Computed values

PdAgSn4 (P4/mmm), (101) surface, 11.4 Å film by rev-vdW-DF2 (remark: doubtful: it includes the strain energy of another functional's geometry) → surface formation energy 0.57 J/m^2
ScRu2CoGa4(11-20) surface (R-3m), film 8.5 angstroms in thickness by r2SCAN → surface formation energy 1.53 J/m^2